- InAuTe2 (#122): r²SCAN+rVV10 formation energy -0.24 eV per atom